* OH-terminated m-HfO2(-111) (terminal OH: 2.3 nm⁻², bridging OH: 2.3 nm⁻²), F atom (bonded to Ta, and to Hf of the surface; F-Ta 2.19 Å, F-surface Hf 2.10 Å) of intact adsorbed TaF5, coverage = 0.76/nm2: r²SCAN ΔSCF on r²SCAN+rVV10 geometries (remark: its lab check passed, but had no case like this; partly dissociated, with a bond stretched by over 18%; a bond of the surface opens) F 1s binding energy (referenced to the vacuum level of the adsorbate-free surface, calibrated to one measured line) 690.09 eV
* HI(a) → H(a) + I(a) on the Ir(111) surface predosed with chlorine to a coverage of 7.8 atoms/nm², A = 1.03 nm²: r²SCAN+rVV10//rev-vdW-DF2 (remark: not checked against measurements; the layer rearranges into a higher form than its reference, and a lower one may exist; the search may have missed a lower arrangement of the layer) reaction energy E_rxn, non-interacting separate adsorbates -0.79 eV
* clean Mo(110), band of the antisymmetric Mo-O stretch of O bonded to C and three Mo (mixed with the skeletal bend at Mo bonded to 10 Mo and O; one mode per cell) at the reacting site before the step OMe* + H* → MeOH (earlier: MeOH dissociates at a bond to H), simulation cell of 1.1 nm²: r²SCAN+rVV10 ⟨d⟩ of the stretching bonds 2.205 Å, interatomic force constant along the bond axis, from the Cartesian Hessian 4.4 eV/Å², contribution of the assigned motion to the band 63 %
* ZrHfO4 (#7), Cr atom occupying a Hf lattice site, polar orthorhombic phase, Hf and Zr in alternate (001) planes, charge 0, spin 1, about C1 symmetry, nucleus: Zr with 7 O at 2.04 to 2.33 Å, 3.34 Å from the atom with the most spin: r²SCAN on HSE06 geometries (remark: hardly checked against measurements for such a metal; the isotropic part is numerically unsure by about 3 MHz; the isotropic part lacks core polarization; in a test radical the isotropic part was over 25% off the all-electron value) ⁹¹Zr isotropic hyperfine coupling constant -4.33 MHz
* hydroxylated α-Al2O3 substrate, (0001) face, bridging OH site density 15.3 nm⁻², reaction O-H* + O-HfCl3* → (O)2HfCl2* + HCl (later ligand exchange; following O-H* + HfCl4 → O-HfCl3* + HCl; the grafted Hf is bonded to one O and two OH of the surface), surface supercell of 1.37 nm²: ωB97M-V//r²SCAN+rVV10 (remark: not checked against measurements) reaction energy to the separated products at the best site found 1.60 eV
* low quartz (SiO2), Ir interstitial, charge +2, spin 1/2, about C1 symmetry, nucleus: O with 2 Si at 1.68 to 1.69 Å and 1 Ir at 2.07 Å, 2.07 Å from the atom with the most spin: PBEsol on HSE06 geometries ¹⁷O isotropic hyperfine coupling constant -4.51 MHz, axial component of the ¹⁷O hyperfine tensor, (A∥ − A_iso)/2 -1.74 MHz, quadrupolar coupling constant χ of oxygen-17 6.34 MHz, net spin within the atom's Voronoi cell 0.006 electrons
* a-In–Ga–Zn–O with cation ratio In:Ga:Zn = 1:4:1, O atom (neighbours Ga at 1.83 Å (which has 4 O), Ga at 1.87 Å (4 O), Ga at 2.02 Å (6 O); 3.39 Å from the defect) at an O vacancy (charge +2; the missing O was bonded to 1 In and 2 Ga; nearest metals Ga at 2.6 Å, In at 2.7 Å, Ga at 3.1 Å, Ga at 3.3 Å and Zn at 3.4 Å), broadened by 1 eV, energy scale aligned to the experimental peak of ZnO: LAK with a full core hole on r²SCAN geometries (remark: such values missed their lab check; a learned potential made the glass; includes a lasting rearrangement of the glass) oxygen K-edge XAS onset (0.25 Mb cross-section threshold) 532.87 eV, center of gravity of the O K-edge absorption from 528 to 548 eV 538.82 eV, energy of the 1st of 2 peaks in the oxygen K-edge X-ray absorption spectrum 535.2 eV, hν at the 2nd of 2 O K-edge absorption maxima 539.2 eV
* bare (10-10) face of AlN, surface Al atom (bonded to 3 N, and to C of the adsorbate; 0.2 Å above the adsorbate-free surface's top heavy atom) beside reacted SiMe3(NHSiMe3) (split into C5H16NSi2 (on Al and N) and CH3 (on Al)), coverage = 0.59/nm2: r²SCAN on r²SCAN+rVV10 geometries (remark: other products may be lower) Bader atomic charge q(Al) in the electronic ground state 2.37 e, Bader charge on Al in the core-hole state, including the charge of the hole 2.56 e